DFT results

| Compound | Space group | Theory | Surface energy per unit area [J/m²] |
|---|---|---|---|
| NbSbO5(010) | Cc | r²SCAN+rVV10 | 1.45 |